Calculated properties

When ordered Mg0.5Cd0.5Te0.5Se0.5 (space group R3m, #160) is calculated with r2SCAN meta-GGA, the n_o is 2.408 and the refractive index n_c (E ∥ c) is 2.374.